DFT results

diamond-cubic Ge (Fd-3m), Sb on Ge's site next to a vacancy of Ge, at the measured lattice, charge 0, spin 1/2, about Cs symmetry, nucleus: Sb with 3 Ge at 2.64 to 2.66 Å, part of the defect, 3.56 Å from the atom with the most spin
functional: r2SCAN on HSE06 geometries
e²qQ/h for ¹²¹Sb: 198 MHz
net unpaired spin inside the atomic Voronoi polyhedron: 0.015 electrons

cubic diamond (C), substitutional Sb, charge 0, spin 1/2, about C3v symmetry, nucleus: Sb with 7 C at 1.87 to 2.58 Å, part of the defect and with the most spin
functional: r2SCAN on HSE06 geometries
remark: the cell is far too small for this state
e²qQ/h for ¹²¹Sb: 30.4 MHz
net unpaired spin inside the atomic Voronoi polyhedron: 0.043 electrons